Computed values

| compound | symmetry | functional | remark | ΔH_mix relative to AuSn4 (Ccce) and AgSn4 (Ccce) [meV/atom] |
|---|---|---|---|---|
| AgAuSn8 | C222 | optB88-vdW | doubtful: it includes the strain energy of another functional's geometry | 0.566 |